Computed values

second transition state in the aqueous cleavage of the B-O bond of BF2-OSi(OH)3 (a cluster model of borosilicate glass) by H3PO4 with H3O⁺, 3 further explicit waters, etchant at 1 mol/L, its parts already together, associative path; at this point: H transfer
functional: ωB97M-V/SMD//B3LYP-D4
Wiberg bond index (WBI) for the B-O bond to the departing group: 0.68
IAO charge on the central B atom: 1.02 e
IAO atomic charge on the departing O atom: -0.83 e

monoclinic ZrO2, carbon substitutional on oxygen neighboring an aluminum substitutional on zirconium, charge 0, spin 1/2, on the O site with 3 Zr at a mean 2.09 Å, about C1 symmetry, nucleus: Al with 3 O at 1.78 to 1.89 Å and 1 C at 1.95 Å, part of the defect, 1.95 Å from the atom with the most spin
functional: PBEsol on HSE06 geometries
remark: this charge is never the stable one; the isotropic part lacks core polarization
isotropic component of the aluminum-27 hyperfine interaction: -28.9 MHz
b(²⁷Al) = (A_∥ − A_iso)/2: 1.71 MHz

zircon-type HfSiO4, aluminum substitutional on silicon neighboring an aluminum substitutional on silicon, charge -1, spin 1/2, about Cs symmetry, nucleus: Al with 4 O at 1.70 to 1.81 Å, part of the defect, 1.81 Å from the atom with the most spin
functional: PBEsol on HSE06 geometries
remark: this charge is never the stable one; the sign means little, as η is near 1
²⁷Al quadrupolar coupling constant: 10.9 MHz

O1 Zn1, interstitial lithium atom neighboring a copper substitutional on zinc, charge +1, spin 1/2, about C1 symmetry, nucleus: Li with 3 O at 1.87 to 1.97 Å, 1 Cu at 2.41 Å and 5 Zn at 2.41 to 2.54 Å, part of the defect, 2.41 Å from the atom with the most spin
functional: PBEsol on HSE06 geometries
a_iso(⁷Li): -0.88 MHz
lithium-7 axial hyperfine parameter (A∥ − a_iso)/2: 1.22 MHz
C_Q(⁷Li): -0.15 MHz
site spin magnetisation (Voronoi-cell integration): -0.003 electrons

SiH3CH3 adsorbed on Si-terminated MnP-type RhSi(011) (axes b < a < c) precovered with 8.8 Cl per nm², 1.58 nm² cell
functional: optB88-vdW//rev-vdW-DF2
remark: the same calculation in rev-vdW-DF2 missed its lab check on clean surfaces; a pose with a barely broken bond is lower; an adsorbed state may be short-lived; it binds differently on the clean surface
adsorption energy relative to that on the clean surface (positive = destabilized): 0.10 eV

Pd2Al3 (P-3m1), cleavage on the (11-20) plane, D513 structure, cut between atomic planes 2.11 Å apart, with Pd and Al outermost on both sides
functional: r2SCAN
cleavage stress σ at an opening of 1.4 Å (unrelaxed): 12.0 GPa
cleavage stress σ at an opening of 1.9 Å (unrelaxed): 6.17 GPa
cleavage stress σ at an opening of 2.6 Å (unrelaxed): 1.96 GPa
cleavage stress σ at an opening of 3.6 Å (unrelaxed): 0.43 GPa

W-on-W(110) thermal ALD (WOCl4 → AlH3(N(CH3)3)), doses: 10 Pa for 2 s then 100 Pa for 10 s, with 5 s purges
functional: a mean-field microkinetic model on RPBE//rev-vdW-DF2 (worse than guessing on published processes)
remark: this model missed its lab check; some by-products' volatility is assumed; saturation is unsure, as dense layers rebuild the surface; no growth of W; that may be false, as this functional puts deposition too far uphill; the co-reactant alone keeps depositing its own metal
net W growth per cycle at 100 °C: 0.00 atoms/nm²

amorphous phase of In-Ga-Zn-O with 2:1:3 cation stoichiometry, O atom (bonded to 1 In, 1 Ga and 2 Zn; 3.05 Å from the defect) at interstitial H (charge -1; as a hydroxyl; nearest metals Zn at 2.3 Å, In at 2.5 Å, Zn at 2.6 Å, In at 2.8 Å and In at 2.8 Å)
functional: HSE06 on r²SCAN geometries
remark: such values missed their lab check; a learned potential made the glass; it may ionize in a larger cell; metals trap two of the electrons, and in HSE06 such forms are almost never as stable as charge +1
¹⁷O quadrupolar coupling constant C_Q: -2.54 MHz

the reaction Ir(CH2CHCHCH2)Cp(g) + 1/2 CH3CH2OH(g) → Ir(s) + CpH(g) + CH2CHCHCH2(g) + 1/2 CH3CHO(g)
functional: rev-vdW-DF2
remark: this method missed its lab check, putting depositions too far uphill
reaction energy from total electronic energies: -0.19 eV
reaction free energy at 200 °C with each gas at 1 bar: -1.20 eV
reaction free energy at 300 °C with each gas at 1 bar: -1.39 eV
reaction free energy at 400 °C with each gas at 1 bar: -1.58 eV

one Mn adatom on monolayer WS2 stretched biaxially by 1.5%
functional: r²SCAN+rVV10
remark: this method missed its lab check on metal adatoms; may depend on the cell and k-mesh; functionals disagree on its spin
adatom binding energy relative to the free atom (negative = bound): -0.719 eV

bare monoclinic-phase HfO2 (001) substrate, surface Hf atom (bonded to 6 O, and to O of the adsorbate; 1.1 Å below the adsorbate-free surface's top heavy atom) beside reacted HCOOH (split into CHO2 (on Hf) and H (on O)), surface coverage 0.95 nm⁻²
functional: HSE06 ΔSCF on r²SCAN+rVV10 geometries
remark: its lab check passed, but had no case like this; the surface is metastable, as it has a lower form; other products may be lower; less sure for a transition metal in a compound
XPS chemical shift of Hf 4f7/2 from the substrate component: 0.31 eV

near-interfacial V_O defect with one F atom added, a-Al2O3 on a-SiO2, 0.5 Å deep in a-SiO2, measured from interface 1
functional: HISS
remark: one site in one model; a lower state of another sort isn't counted; includes a wider rearrangement of the stack; not checked against measurements
E_bind of F (isolated-atom reference, positive = stable against loss of the atom), E_F at the amorphous Al2O3 VBM: 4.02 eV

short-circuited TiN(111)/Pca2_1-Hf0.5Zr0.5O2(001)/TiN(111) heterostructure with each electrode terminated by its Ti plane, 8 cation planes thick, ordered alloy, rock-salt TiN strained to fit the film, abrupt single-domain model, polarization counted from cubic fluorite, with 1/2 O added and 1/2 H added for each outermost cation at its top interface, polarized away from the top interface
functional: PBEsol on r²SCAN+rVV10 geometries
remark: not checked against measurements; the film became distorted at an interface
out-of-plane electric field E_z inside the film (negative if antiparallel to P): -2.2 MV/cm

acetic acid adsorbed on chlorinated α-Al2O3(0001), with 5.1 terminal Cl and 5.1 bridging OH per nm², not dissociated, surface concentration 0.73E14 cm-2
functional: r²SCAN+rVV10
Q_Bader(adsorbate), net: -0.01 e
adsorbate-induced shift of the vacuum level: -0.93 eV

rutile SnO2 (P42/mnm), S on O's site, charge +1, spin 1/2, about C2v symmetry, nucleus: Sn with 6 O at 2.03 to 2.07 Å, 4.84 Å from the atom with the most spin
functional: r²SCAN on HSE06 geometries
remark: this charge is never the stable one; the isotropic part lacks core polarization
¹¹⁹Sn isotropic hyperfine parameter: 16.2 MHz
axial component b of the tin-119 hyperfine tensor (A∥ = A_iso + 2b): 0.39 MHz

reaction Ru(C2H5)Cp(CO)2* → Ru(cyclo[CCHCHCHCH])(C2H5)(CO)2* + H* on Ru(10-15) precovered with 8.9 CO per nm², surface cell area 1.69 nm²
functional: harmonic transition-state theory on RPBE//rev-vdW-DF2
remark: the barrier may be far too high, as the path may not begin at the reactant's lowest pose; any barrier to entering the layer is left out; may be too fast, as any rise to the separated fragments isn't counted
log10 of the reactive sticking coefficient at 300 °C, neglecting site blocking by the layer: -35.8

amorphous InGaZnO4 (cooled at 270 K/ps), O atom (neighbours Ga at 1.95 Å (which has 5 O), Zn at 2.02 Å (5 O), Zn at 2.04 Å (4 O), In at 2.25 Å (5 O)), defect-free, quenched sample 5, 1 eV broadening, energy scale calibrated to ZnO's measured peak
functional: r²SCAN with a full core hole
remark: such values missed their lab check; a learned potential made the glass
rising-edge energy at 0.25 Mb in the O K-edge absorption spectrum: 531.88 eV
spectral centroid E_c of the oxygen K-edge absorption in the range 528 to 548 eV: 538.70 eV
1st peak energy in O K-XANES (of 3 peaks): 533.7 eV
O K-edge absorption peak energy (2nd of 3 peaks): 538.6 eV
energy of the 3rd of 3 peaks in the O K-edge XAS spectrum: 541.8 eV

Al1 N1, interstitial cobalt atom, defect charge -1, conc. 1E20 cm-3, w/o free-carrier scattering, directional avg.
functional: HSE06 (partly with r²SCAN force constants) + T-matrix and Boltzmann transport
remark: the same calculation in r2SCAN missed its lab check on dopants that give free carriers; the defect's scattering is probably a little low; from a small supercell, whose images affect the defect strongly
lattice thermal conductivity (T = 300 K, boundary mean free path Λ_b = 20 nm): 26.5 W/m·K
lattice thermal conductivity (T = 300 K, boundary mean free path Λ_b = 100 nm): 51.4 W/m·K
lattice thermal conductivity (T = 300 K, boundary mean free path Λ_b = 1000 nm): 83.4 W/m·K

N6 Ta5 (P63/mcm, No. 193), osmium substitutional on tantalum, energetically preferred site among the inequivalent ones
functional: RPBE on r²SCAN geometries
remark: not checked against measurements
defect formation energy of dissolved Os, chemical potentials fixed by bulk Os and bulk Ta: 3.63 eV

amorphous phase of In-Ga-Zn-O with 4:2:3 cation stoichiometry, Zn atom (bonded to 3 O; to 4 O without the defect; 1.83 Å from the defect) at an O vacancy (charge 0; the missing O was bonded to 2 In and 2 Zn; nearest metals Zn at 1.8 Å, In at 1.9 Å, Zn at 2.1 Å, In at 2.4 Å and Ga at 3.4 Å)
functional: HSE06 on r²SCAN geometries
remark: such values missed their lab check; a learned potential made the glass
⁶⁷Zn quadrupolar coupling constant C_Q: -14.3 MHz

Ni atom dissolved interstitially in amorphous SrTiO3, charge 0 e, most stable site in each amorphous cell, cell-averaged
functional: r2SCAN
remark: this method missed its lab check; a learned potential made the glass
nearest-neighbour distance from Ni: 1.80 Å

TS1 (Ti(OH)3-OTi(OH)3 + HF, Ti–O cleavage, TiO2 cluster model, aq.), no further explicit waters, etchant at 1 mol/L, a path on which the metal first binds the new group; at this point: Ti-F forms and H transfer
functional: B3LYP-D4/C-PCM
titanium–oxygen separation along the bond to the leaving group: 1.863 Å
modulus of the imaginary frequency ω_i: 73 cm-1
interatomic distance r(Ti-F) for the developing bond: 2.461 Å
∠(incoming group···central atom–leaving group): 82 °

interstitial Cu atom in Si-rich hydrogenated amorphous silicon nitride (a-SiN:H) containing 13 at.% H, q = +1, mean over supercells
functional: HSE06 on r²SCAN geometries
remark: not checked against measurements; the glass is a bond-switching model; a lower path may be missing
migration energy barrier to a distance of 10 Å, referenced to the lowest site: 1.67 eV

amorphous phase of In-Ga-Zn-O with 5:1:6 cation stoichiometry, O atom (neighbours Ga at 1.81 Å (which has 4 O), Zn at 1.89 Å (4 O), Zn at 1.94 Å (4 O)), sample 6, generated by quenching, no defect introduced, smeared by 1 eV, energy axis anchored to the peak position measured for ZnO
functional: r²SCAN with half a core hole
remark: not checked against measurements; a learned potential made the glass
O K-edge absorption cross section at the 1st of 3 peaks: 0.89 Mb
maximum cross-section σ_max of O K-edge absorption peak 2 of 3: 1.32 Mb
maximum cross-section of the 3rd of 3 peaks in the O K-edge absorption spectrum: 0.48 Mb

reaction Mo(CH2CHCH2)Cp(CO)2(g) + 21/2 O2(g) → Mo(s) + 8 CO2(g) + 2 CO(g) + 5 H2O(g)
functional: CCSD(T) with measured sublimation enthalpies
ΔH_rxn(298 K): -45.84 eV

Al1 C1 Ti2 (P63/mmc, No. 194), MAX phase, shear on the (10-10) plane in the [-12-10] direction, all other stress components relaxed
functional: RPBE
τ_true(γ = 21%): 17.7 GPa
τ_true(γ = 22.8%): 17.6 GPa
τ_true(γ = 24.5%): 16.6 GPa

amorphous oxide of Ga and Zn in the atomic ratio 5:1, O vacancy (charge +1; the missing O was bonded to 3 Ga; nearest metals Ga at 1.7 Å, Ga at 1.7 Å, Ga at 1.9 Å, Ga at 3.2 Å and Zn at 3.3 Å)
functional: HSE06
remark: not checked against measurements; a learned potential made the glass
energy of charge state q minus the mean energy of states q−1 and q+1 (q is never stable when positive): 1.03 eV

the reaction NiCp(NO)* → Ni(Cp)* + NO* on Al/Ni-terminated NiAl(110) precovered with 3.0 (Cp) per nm², 1.64 nm² cell
functional: harmonic transition-state theory on r²SCAN+rVV10//rev-vdW-DF2
remark: the same calculation in rev-vdW-DF2 missed its lab check on clean surfaces' barriers; may be too fast, as any rise to the separated fragments isn't counted
log10 of the forward rate coefficient in s⁻¹ at 200 °C: 3.8
log10 of the forward rate coefficient in s⁻¹ at 300 °C: 5.5
log10 of the forward rate coefficient in s⁻¹ at 400 °C: 6.6

the gas-phase dissociative electron attachment e⁻ + Cr(CO)4(PMe3) → Cr(CO)4⁻ + PMe3
functional: ωB97M-V//ωB97X-D3(BJ)
remark: not checked against measurements
thermochemical threshold at 0 K: 0.30 eV

Al1 Sc1 (Pm-3m, No. 221), titanium diffusion by exchange with a vacancy, on the Sc sublattice, in a pair with one Sc vacancy
functional: r2SCAN
remark: not checked against measurements
E_b(solute–vacancy), with E_b > 0 for attraction: 0.13 eV

rutile GeO2 (P42/mnm, No. 136), chromium substitutional on germanium, lowest formation energy configuration for each q
functional: r2SCAN
remark: one charge would lose its carrier to a band; not checked against measurements
(+1/0) thermodynamic transition level above the valence band edge: -0.01 eV
pressure coefficient of the energy separation from the VBM up to the (+1/0) level: 2 meV/GPa
pressure coefficient of the energy separation from the (+1/0) level up to the CBM: 49 meV/GPa

Ge (Fd-3m, No. 227), Ag_i at the core of the undissociated screw dislocation, Burgers vector 1/2⟨110⟩, line along ⟨110⟩, core structure: glide set, reconstructed with a double period, one defect per 16.1 Å of line
functional: dielectric-dependent r²SCAN hybrid on r²SCAN geometries
remark: the same calculation in r2SCAN missed its lab check in Si; the clean core has a lower form, which was corrected for; an electronic state is unsure
segregation energy to the dislocation for charge state +1, sign chosen so that positive means attraction: 1.35 eV